Simulation summary

## amorphous InGaZnO4 of low density (5.24 g/cm³), Zn atom (neighbours O at 1.90, 1.95, 2.07 and 2.13 Å; nearest metal Ga at 2.83 Å), defect-free, quenched sample 6
r2SCAN ΔSCF results
remark: not checked against measurements; a learned potential made the glass
Zn 2p core-level shift (CLS) from the mean Zn binding energy in the pristine film: 0.23 eV

## SiHOC(CH3)(CHC(CH3)(O)) adsorption on Ni/Si-terminated NiSi(111)
rev-vdW-DF2 results
length of the Si–H bond in the adsorbed state: 1.50 Å